Calculated properties

We ran r2SCAN on hexagonal Lu3HfPt4Sn4 (No. 189) and found that its net magnetic moment is 0.00 μB/atom.

When CsK2Fe8Te8 (Immm) is calculated with r2SCAN, the volume is 29.0 Å³/atom.

We ran r²SCAN+rVV10 on tetragonal CaSnTe2 (No. 123) and found that its lowest optical vibration is -23 cm⁻¹ and its highest vibration at Γ, with the longitudinal shift is 182 cm⁻¹.

We ran r2SCAN on hexagonal Ti5Sb3(11-22) (No. 193) and found that its surface energy is 1.12 J/m2.

We ran r2SCAN on Ni2W(CN)8 (I4/mcm) and found that its volume is 19.6 Å³/atom.

When tetragonal Ge3SiS8 (No. 115) is calculated with HSE06, the theoretical least direct gap is 2.67 eV and the theoretical band gap with spin-orbit coupling is 2.43 eV.

When orthorhombic Na3TlF6 (No. 33) is calculated with r2SCAN, the net magnetic moment is 0.00 μB/atom.

When CdGa2SiP4 (I-4) (temperature: 300) is calculated with Boltzmann equation in r²SCAN, the mean lattice thermal conductivity in r2SCAN at 300 K is 20.2 W/(m K), the lattice thermal conductivity in its worst direction at 300 K by the Boltzmann equation in r2SCAN is 17.80 W/(m K), the ratio of the best direction's lattice thermal conductivity to the worst's at 300 K by the Boltzmann equation in r2SCAN is 1.21, the mean width of the phonons, as a share of their frequency, at 300 K by the Boltzmann equation in r2SCAN is 0.72 % and the share of the lattice thermal conductivity that is tunnelling between modes at 300 K by the Boltzmann equation in r2SCAN is 0.35 %.